At the HSE06 level, CaFe2O4-type BaDy₂S₄ (remark: 4f moments left out) shows a total magnetic moment per atom of 0.00 μ_B/atom.
According to r2SCANh, Sr6Y2Al4O15 (space group C2) has a computed electronic band gap of 5.66 eV.
According to r2SCAN, Mg₄Mo₂O₉ (space group C2/c, No. 15) has an avg. screening shift (O 1s) of 1.16 eV.
At the r2SCAN level, Li3Ag (space group Pmmn) shows a volume of 16.8 Å³ per atom.